DFT results

According to RPBE//rev-vdW-DF2, C2H5* ⟶ C2H4* + H* at the Si-terminated (011) facet of IrSi (lattice constants b < a < c) (remark: not checked against measurements) has a surface reaction energy ΔE, each adsorbate in its own cell of 0.73 eV.
According to rev-vdW-DF2, the reaction Si2H6* → 2 SiH3* on Si-terminated C54-TiSi2(111) (remark: not checked against measurements) has a surface reaction energy ΔE, each adsorbate in its own cell of -0.34 eV.
At the rev-vdW-DF2 level, the reaction SiI3OCH(CH2N(CH3)2)(CH3)* → dmap* + SiI3* on Ni/Si-terminated NiSi(111) (dmap: 1-dimethylamino-2-propoxide) (remark: not checked against measurements) shows a surface reaction energy ΔE, each adsorbate in its own cell of -1.17 eV.
At the RPBE//rev-vdW-DF2 level, breakdown of CHCC(CH)CHC already adsorbed on ruthenium (10-15) into CHCCHC* and CHC* (remark: not checked against measurements) shows a surface reaction energy ΔE, each adsorbate in its own cell of -0.95 eV.
According to HSE06-D3(BJ)//r2SCAN+rVV10, the reaction 2 Bi (top layer) → Bi2(g) + a dimer vacancy (desorption of a group V dimer) at the two atoms of one dimer (bare Bi and bare Bi) on clean Si(001)-2×1, strained by −3.0% in its plane (2.22 nm² cell) (remark: not checked against measurements) has an overall reaction energy, products separated of 5.55 eV.
At the RPBE//rev-vdW-DF2 level, SiF3N(CH3)2* ⟶ SiF2N(CH3)2* + F* at the Si-terminated (011) facet of PtSi (lattice constants b < a < c) (remark: not checked against measurements) shows a surface reaction energy ΔE, each adsorbate in its own cell of -1.10 eV.
According to rev-vdW-DF2, cleavage of iodine from surface-bound MoI2, with MoI and I both staying adsorbed, on Mo3Si(110) terminated by silicon (remark: this method puts whole depositions too far uphill) has a surface reaction energy ΔE, each adsorbate in its own cell of 0.47 eV.
At the rev-vdW-DF2 level, the reaction C2H6* → 2 CH3* on N-terminated ε-TaN(10-11) (remark: not checked against measurements) shows a surface reaction energy ΔE, each adsorbate in its own cell of -0.71 eV.
At the ωB97M-V//r2SCAN+rVV10 level, the etch step *Al + *OH + HF(g) + NH3(g) → *Al-F + H2O(g) + NH3(g) (HF turning OH into H2O, with NH3 as the proton's relay) on amorphous Al2O3 with an OH coverage of 7.2 nm⁻² (in-plane supercell area: 1.11 nm2) (remark: not checked against measurements; one patch of a glass that a learned potential made; other bonds change too; the surface is metastable, as it has a lower form) shows an overall reaction energy at the most favorable site found, separated reactants to separated products of -0.70 eV.
According to rev-vdW-DF2, CHCHCHCHCH* → CHCHCCHCH* + H* on the Al-terminated θ-CuAl2(001) surface (remark: not checked against measurements) has a surface reaction energy ΔE, each adsorbate in its own cell of 0.14 eV.
According to RPBE//r2SCAN+rVV10, the reaction NH3(g) → NH2* + H* (dissociative adsorption) at facing atoms of two dimer rows (bare Si and bare Si) on pristine Si(001)(2×1) (computational cell spanning 2.36 nm^2) (remark: not checked against measurements; the path was followed in a higher electronic state) has a reaction energy relative to the separated reactants of -1.38 eV.
At the RPBE//rev-vdW-DF2 level, cleavage of iodine from surface-bound SiIOCH3, with SiOCH3 and I both staying adsorbed, on NbSi2(10-12) terminated by silicon (remark: not checked against measurements; the surface itself rearranges) shows a surface reaction energy ΔE, each adsorbate in its own cell of -1.10 eV.
At the optB88-vdW//rev-vdW-DF2 level, the reaction SiCl2CH3* → SiClCH3* + Cl* on Ru/Si-terminated CsCl-type RuSi(110) (remark: not checked against measurements) shows a surface reaction energy ΔE, each adsorbate in its own cell of 0.54 eV.
According to rev-vdW-DF2 on r2SCAN+rVV10 geometries, the reaction Si-H + HF → Si-F + H2 of one molecule with one Si-H bond in hydrogenated amorphous silicon (a-Si:H) containing 10% hydrogen (H12Si108 supercell) (at one 1.5 Å bond picked for a low product, with the attacked Si bonded to 1 H and 3 Si, and the leaving H to 1 Si) (remark: the same calculation in r2SCAN+rVV10 missed its lab check on reaction energies; a learned potential made the glass; some cells of the glass have a lower form) has a ΔE_rxn (vs. free molecule + empty glass, by-product removed to the gas phase, negative = favourable) of -1.10 eV.
At the optB88-vdW//rev-vdW-DF2 level, the surface reaction CH3CH(CH3)N(ads) + O(ads) → CH3C(CH3)N(ads) + OH(ads) on Cu(111) (remark: not checked against measurements) shows a surface reaction energy ΔE, each adsorbate in its own cell of -0.56 eV.
According to rev-vdW-DF2, the reaction H2O* → OH* + H* on Mo(110) precovered with 15.2 O per nm² (1.12 nm² cell) (remark: not checked against measurements; the surface itself rearranges) has a surface reaction energy ΔE, each adsorbate in its own cell of 0.92 eV.
According to rev-vdW-DF2 on r2SCAN+rVV10 geometries, the reaction Si-N + NH3 → Si-NH2 + H-N of one molecule with one Si-N bond in amorphous Hf2Si2O5N2 (at one 1.78 Å bond picked for a low transition state and for a low product, with the attacked Si bonded to 3 O and 1 N, and the leaving N to 3 Si at angles of 116° and 120° to the bond) (remark: the same calculation in r2SCAN+rVV10 missed its lab check on reaction energies; a learned potential made the glass; other bonds change too; the search is unsure in glasses with a metal) has a reaction energy relative to the gas-phase molecule and the pristine glass (negative = exothermic) of -1.19 eV.
At the optB88-vdW//r2SCAN+rVV10 level, the reaction O-H* + Ru(tmm)(CO)3 → O-Ru(CO)3(tmm·H)* (Ru(tmm)(CO)3 = tricarbonyl(trimethylenemethane)ruthenium) at a full inhibitor layer of bis(dimethylamino)dimethylsilane (bound by SiMe2(NMe2)2 + H* → SiC4H12N* + C2H7N; 2.0 per nm²) on amorphous TiO2 with 4.1 OH per nm² (1.46 nm² cell) (remark: not checked against measurements; one patch of a glass that a learned potential made) shows a ΔEr for forming the adsorbed products from the non-interacting reactants of -0.50 eV.
According to optB88-vdW//rev-vdW-DF2, cleavage of hydrogen from surface-bound CH3CCH, with CH3CC and H both staying adsorbed, on Al3Ta(110) terminated by aluminum (remark: not checked against measurements) has a surface reaction energy ΔE, each adsorbate in its own cell of 0.61 eV.
According to HSE06-D3(BJ)//r2SCAN+rVV10, the reaction O-H* + HfCl4 → O-HfCl3* + HCl at a full inhibitor layer of (dimethylamino)trimethylsilane (bound by SiMe3(NMe2) + H* → SiC3H9* + C2H7N; 3.4 per nm²), less one molecule per cell, on amorphous InGaZnO4 with 6.9 OH/nm² (1.16 nm² periodic slab model) (remark: not checked against measurements; one patch of a glass that a learned potential made; the slab has a lower form) has an overall reaction energy, separated reactants to separated products of -0.43 eV.
At the r2SCAN+rVV10//rev-vdW-DF2 level, (CH3)3CNH2* → (CH3)3CNH* + H* on the Si-terminated tetragonal MoSi2(112) surface (remark: not checked against measurements) shows a surface reaction energy ΔE, each adsorbate in its own cell of -0.40 eV.
According to r2SCAN+rVV10, the reaction O-H* + Hf(NMe2)4 → O-Hf(NMe2)3* + HNMe2 (Hf(NMe2)4 = tetrakis(dimethylamido)hafnium) at a full inhibitor layer of (diethylamino)trimethylsilane (bound by SiMe3(NEt2) + H* → SiC3H9* + C4H11N; 2.5 per nm²), less one molecule per cell, on amorphous HfO2 with 6.7 OH per nm² (1.19 nm² cell) (remark: not checked against measurements; one patch of a glass that a learned potential made) has a ΔEr for forming the adsorbed products from the non-interacting reactants of -1.58 eV.
At the optB88-vdW//rev-vdW-DF2 level, the reaction chain-C6* → 2 CCC* on Co/Si-terminated CoSi(100) (chain-C6: a chain of bare carbon atoms) (remark: not checked against measurements) shows a surface reaction energy ΔE, each adsorbate in its own cell of 0.48 eV.
According to r2SCAN+rVV10, the reaction NH2* + Si(OH)(OtBu)3 → C12H27O4Si* + NH3 (Si(OH)(OtBu)3 = tris(tert-butoxy)(hydroxy)silane) on a-Si3N4 surface bearing 4.3 NH2 groups and 4.3 NH groups per nm² (1.16 nm² periodic slab model) (remark: not checked against measurements; its edge-sharing tetrahedra may be unusually reactive; one patch of a glass that a learned potential made; the gaseous product is hardly bound there; the slab has a lower form) has a ΔEr for forming the adsorbed products from the non-interacting reactants of -1.53 eV.
At the RPBE//r2SCAN+rVV10 level, the reaction O-H* + O-Mg(C5H5)* → (O)2Mg* + CpH (later ligand exchange; following O-H* + MgCp2 → O-Mg(C5H5)* + CpH; the grafted Mg is bonded to one O and one OH of the surface) on amorphous SiO2 with 4.1 OH/nm² (1.45 nm² simulation cell) (remark: not checked against measurements; one patch of a glass that a learned potential made) shows an overall reaction energy, products separated of 0.68 eV, an overall reaction energy to separated products, best site found of 1.04 eV, an E_rxn, adsorbed final state, no desorption of 0.22 eV and an E_des (product) of 0.46 eV.
According to r2SCAN+rVV10//rev-vdW-DF2, cleavage of hydrogen from surface-bound NH3, with NH2 and H both staying adsorbed, on NiSi2(111) terminated by silicon (remark: not checked against measurements) has a surface reaction energy ΔE, each adsorbate in its own cell of -0.36 eV.
According to RPBE//rev-vdW-DF2, cleavage of chlorine from surface-bound SiClF3, with SiF3 and Cl both staying adsorbed, on Mo5Si3(110) terminated by silicon (remark: not checked against measurements) has a surface reaction energy ΔE, each adsorbate in its own cell of -0.81 eV.
At the HSE06-D3(BJ)//r2SCAN+rVV10 level, the etch step (*Si)SiF3 → *SiF + SiF2(g) (SiF2 leaving; once the site has reacted with 2 F2) on Si0.5Ge0.5(100)(2×1) with two F per dimer (one on each atom) (at the Si that starts bonded to F at 1.56, F at 1.58, F at 1.59 and Si at 2.34 Å, whose 1.59 Å bond breaks, whose 2.34 Å bond breaks, 1.22 nm² cell) (remark: r2SCAN+rVV10 missed its lab check on desorption; may include the relief of strain in an etched pit; one random arrangement of the alloy) shows a ΔE for the reaction giving separated products of 2.37 eV.
At the RPBE//rev-vdW-DF2 level, the reaction CpH* → (Cp)* + H* on Si-terminated MnP-type RhSi(011) (axes b < a < c) (remark: not checked against measurements) shows a surface reaction energy ΔE, each adsorbate in its own cell of 0.36 eV.
At the RPBE//rev-vdW-DF2 level, the ring-opening step cyclo[CCHCHCHCH]* -> CHCHCHCHC* on the Ni(111) surface (remark: not checked against measurements) shows a surface reaction energy ΔE, each adsorbate in its own cell of -0.17 eV.
According to r2SCAN+rVV10, the reaction H* + H* → H2(g) (recombinative desorption) at two bonded surface atoms (Ge-H and Sn-H) on H-covered Ge(110) (1.36 nm² cell) (remark: not checked against measurements; the surface rearranged as it relaxed) has an overall reaction energy, products separated of 0.96 eV, an E_rxn, adsorbed final state, no desorption of 0.92 eV and an E_des (product) of 0.05 eV.
According to optB88-vdW//rev-vdW-DF2, cleavage of oxygen from surface-bound CH3C(CH3)O, with CH3CCH3 and O both staying adsorbed, on Al3Ti(110) terminated by aluminum (remark: not checked against measurements) has a surface reaction energy ΔE, each adsorbate in its own cell of -1.25 eV.